{"formula": "CaGa6", "sg": "Pm-3m", "xc": "WC", "density of states within about 0.2 eV of the Fermi level [states/eV per atom]": 0.230}